Simulation summary

When Si-Ge bond breaking by HF(aq) plus H3O⁺(aq) in SiGe modeled as a Si(GeH3)3-GeH3 cluster (1 M pre-complexed etchant, +3 explicit H2O, direct reaction, no adduct formed) is calculated with ωB97M-V/C-PCM//B3LYP-D4 (remark: this method missed its lab check; the change with temperature is unreliable; ωB97M-V's barriers for Ge and SiGe are far above those from measured etch rates), the log10 of the Eyring rate per bond in s⁻¹ (80 °C, 1 mol/L of preassociated etchant) is -14.6.

We ran DFT-PBEsol on the band of the skeletal bend at N bonded to two C and two W (mixed with the antisymmetric W-N stretch of N bonded to two C and two W; the lower in wavenumber of 2 such; one mode per cell) at the reacting site after the step SiMe3(NMe2) → SiMe3* + NMe2* on W(110)-(2×1)-O with O in threefold hollows at half-monolayer coverage (1.1 nm² surface cell) (remark: such values missed their lab check in r2SCAN+rVV10; the product may have lower forms) and found that its harmonic wavenumber is 447 cm-1.